DFT results

According to HSE06, a (001)-oriented surface of ScAu4 (I4/m) (slab thickness = 6.0 Å) (remark: doubtful) has a D(E) averaged from about 0.2 eV below to about 0.2 eV above EF of 0.328 states/eV per atom.
According to r²SCAN+rVV10, a Zn atom occupying a Sc lattice site in scheelite-type ScVO4 (on 1 of 10 sublattice sites) has a net spin magnetic moment per cell of 1 Bohr magnetons and a largest local spin magnetic moment μ_spin of 0.041 Bohr magnetons.
At the r²SCAN level, a B atom occupying a C lattice site (next to 3 Ni and 6 Ti) in TiNiC (P-62m) (on 1 of 9 sublattice sites) shows a D(E) averaged from about 0.4 eV below to about 0.4 eV above EF of 0.577 states/eV per atom.
According to HSE12, Y5Se5S2 (C2/m) has a D(E) averaged from about 0.4 eV below to about 0.4 eV above EF of 0.122 states/eV per atom.
According to PET-OMat-S (machine-learned potential), a (10-10)-oriented surface of Sc3RuRh2Ga3 (P-62m) (slab thickness = 6.3 Å) has a surface energy of 1.52 J m⁻².
According to HSE06, a (110) film of ZrTiCu (thickness ~9 Å, Au replacing the outermost Cu atoms) has a calculated band-gap energy of 0.00 eV.
At the HSE06 level, P substituting for C (next to 3 Ta and 3 W) in TaWMo2C4 (P3m1) (1 in 16) shows a ΔE_sub of 0.45 eV.
According to HSE06, N substituting for O (site 2 of 6) in MoW2O8 (Amm2) (12.5% N) has a D(E) averaged from about 0.4 eV below to about 0.4 eV above EF of 0.102 states/eV per atom.
According to PBEsol+SOC, a vanadium atom occupying a Ni lattice site in 2H-BaNiO3 (on 1 of 6 sublattice sites) has a net spin magnetic moment per cell of 1 Bohr magnetons, a largest local spin magnetic moment μ_spin of 0.242 Bohr magnetons and a maximum magnitude of the site-projected orbital moment of 0.039 Bohr magnetons.
According to r²SCAN, a neutral Mn-on-Al antisite (next to 8 Cu and 4 Zn) in MnCu4ZnAl2 (P4/mmm) (32-atom cell, μi = μi(pure element)) (remark: doubtful: it includes the strain energy of another functional's geometry) has an E_form of 0.78 eV.
At the HSE12s level, PdAl (P213) shows a D(E) averaged from about 0.4 eV below to about 0.4 eV above EF of 0.226 states/eV per atom.
At the r²SCAN+D3(BJ) level, a neutral In vacancy (site 2 of 2) in In2Ga2S3Se (R3m) (32-atom cell) (remark: doubtful: the moment doesn't fit the electron count, so bands are partly filled on this k-mesh) shows a net spin magnetic moment per cell of 0.783 Bohr magnetons and a largest local spin magnetic moment μ_spin of 0.191 Bohr magnetons.
At the mBEEF level, Ta3Mo2Rh (Cmmm) (remark: doubtful: it includes the strain energy of another functional's geometry) shows an E_form of -0.34 eV atom⁻¹.
According to HSE06+D3, a sheet of VSe2 (R3m) (1L) has a largest local spin magnetic moment μ_spin of 1.257 Bohr magnetons.
At the HSE06 level, a (11-20)-oriented surface of CdHg2Zn2S5 (R3m) (slab thickness = 6.0 Å) shows a mean nearest-neighbour distance of 2.387 Å, a separation of the film's two opposite outermost atomic planes of 4.527 Å and a shortest interatomic distance of 2.257 Å.
At the PBEsol+SOC level, Ir substituting for Nb in InNbO4 (P2/c) (1 in 4) (remark: doubtful: the moment doesn't fit the electron count, so bands are partly filled on this k-mesh) shows a net spin magnetic moment per cell of 1.042 Bohr magnetons, a largest local spin magnetic moment μ_spin of 0.542 Bohr magnetons and a maximum magnitude of the site-projected orbital moment of 0.089 Bohr magnetons.
According to r²SCAN+D4, ordered In0.25Ga0.75Se (P2/m) has a hole conductivity effective mass (directional harmonic mean) of 0.330 m_e.
According to r²SCAN, a (110)-oriented surface of TaWSi4 (P4/mmm) (slab thickness = 9.1 Å) has a surface energy of 2.40 J m⁻².
At the PET-OMat-S (machine-learned potential) level, a neutral Se-on-Au antisite in Cs5AuO2Se (P4/mmm) (36-atom cell, from the pure elements) shows an E_form of 0.05 eV.
At the MS0 level, a neutral vacant O site (site 4 of 5) in Li2UMo2O10 (P-1) (30-atom cell, μi = μi(pure element)) (remark: doubtful: it includes the strain energy of another functional's geometry) shows an E_form of 4.90 eV.
At the rev-vdW-DF2 level, a (100)-oriented surface of TaPd2Cu (I4/mmm) (slab thickness = 5.8 Å) shows a workfunction of 4.89 eV.
At the vdW-DF-C09 level, a (11-20)-oriented surface of PtAgCu5Al (R3m) (slab thickness = 6.2 Å) (remark: doubtful) shows a D(E) averaged from about 0.2 eV below to about 0.2 eV above EF of 0.352 states/eV per atom.
According to PBEsol, a Ge atom occupying an Al lattice site in Hf3Rh2CuGaAl2 (Cm) (on 1 of 6 sublattice sites) (remark: doubtful: the average over energy may be far from the value at the Fermi level itself, and can even change the other way) has a D(E) averaged from about 0.4 eV below to about 0.4 eV above EF of 0.364 states/eV per atom.
According to r²SCAN, Mn substituting for Sc in ScAlO3 perovskite (Pnma) (1 in 8) has a net spin magnetic moment per cell of 4 Bohr magnetons and a largest local spin magnetic moment μ_spin of 3.497 Bohr magnetons.
According to PBEsol, TaAgS2 (P63/mmc) has a V/N of 18.2 Å³ per atom.
At the r²SCAN level, a sheet of WMoS2Se2 shows a unit cell dimension a of 3.249 Å, a b-axis length of 5.629 Å and a thickness between the outermost atoms of 3.216 Å.
According to HSE06, a neutral Cu-on-Pt antisite in RhPt2Cu5 (I4/mmm) (periodic cell with 32 atoms) has a D(E) averaged from about 0.4 eV below to about 0.4 eV above EF of 0.527 states/eV per atom.
According to HSE06, Pb substituting for Mg (6-fold site) in SrMg5 (P6/mmm) (6.67% Pb) has a D(E) averaged from about 0.4 eV below to about 0.4 eV above EF of 0.435 states/eV per atom.
According to r²SCAN, a (001)-oriented surface of Pt8PdCu2 (C2/m) (slab thickness = 11.8 Å) has a surface energy of 2.00 J m⁻².
At the AM05 level, a (101)-oriented surface of MoPt5Cu4 (P4/mmm) (slab thickness = 10.9 Å) (remark: doubtful: it includes the strain energy of another functional's geometry) shows a surface energy of 2.46 J m⁻².
At the WC level, a Be atom occupying an In lattice site in NaCl-type InSe (on 1 of 16 sublattice sites) shows a D(E) averaged from about 0.4 eV below to about 0.4 eV above EF of 0.403 states/eV per atom.
At the optB86b-vdW level, a Ga atom occupying a Si lattice site in Mg2SiO4 (P-3m1) (on 1 of 6 sublattice sites) (remark: doubtful: it includes the strain energy of another functional's geometry) shows a ΔE_sub of 5.45 eV.